Q: What does r2SCAN on r2SCAN+rVV10 geometries give for a t-Hf₀.₅Zr₀.₅O₂ (101) slab in vacuum (P42/nmc, 6 cation layers) (Miller indices w.r.t. a = 3.6, b = 3.6, c = 5.2 Å, alternating Hf/Zr planes, clean, 1 V_O and 1 Ba_Hf per 45 Å², dopants in the outermost cation plane) (remark: not checked against measurements; the doped film is only metastable)?
A: The solution energy (taking up rock-salt BaO and giving off monoclinic HfO2) is -1.914 eV per Ba and the change on doping in the vacuum-level step (face near the dopants minus far face) is -1.23 eV.